We ran r²SCAN on an In atom (bonded to 6 O at 2.11 to 2.28 Å) in In-Ga-Zn oxide (amorphous, 10:1:1 metal atomic ratio) (defect-free, quenched sample 3) (remark: such values missed their lab check, which had only other elements; a learned potential made the glass) and found that its ¹¹⁵In nuclear quadrupole coupling constant (C_Q) is 70 MHz and its quadrupole asymmetry parameter η is 0.84.

When an In atom (bonded to 5 O; 3.60 Å from the defect) at an O vacancy (charge 0; the missing O was bonded to 1 In, 1 Ga and 1 Zn; nearest metals Ga at 1.5 Å, Zn at 1.7 Å, In at 2.3 Å, Zn at 3.0 Å and Zn at 3.2 Å) in a-InGaZnO4 at a low density of 5.24 g/cm³ is calculated with HSE06 on r2SCAN geometries (remark: such values missed their lab check, which had only other elements; a learned potential made the glass; the structure isn't a minimum in HSE06), the ¹¹⁵In nuclear quadrupole coupling constant (C_Q) is -178 MHz.

We ran HSE06 on r2SCAN geometries on an In atom (bonded to 6 O; 2.89 Å from the defect) at interstitial H (charge -1; as H on metal; nearest metals In at 1.8 Å, In at 2.0 Å, In at 2.9 Å, In at 3.0 Å and Ga at 3.0 Å) in In-Ga-Zn oxide (amorphous, 4:1:1 metal atomic ratio) (remark: such values missed their lab check, which had only other elements; a learned potential made the glass; usually not the lowest form at this charge) and found that its ¹¹⁵In nuclear quadrupole coupling constant (C_Q) is -186 MHz.

When an In atom (neighbours O at 2.10, 2.16, 2.17 and 2.21 Å; H at 1.81 Å; nearest metal In at 3.26 Å; 1.81 Å from the defect) at an O vacancy holding two H (charge 0; as two H on metals; the missing O was bonded to 2 In, 1 Ga and 1 Zn; nearest metals Zn at 1.9 Å, Ga at 2.1 Å, In at 2.5 Å, In at 3.1 Å and In at 3.6 Å) in In-Ga-Zn oxide (amorphous, 3:2:1 metal atomic ratio) is calculated with LAK on r2SCAN geometries (remark: such values missed their lab check, which had only other elements; a learned potential made the glass), the ¹¹⁵In nuclear quadrupole coupling constant (C_Q) is 357 MHz and the quadrupole asymmetry parameter η is 0.43.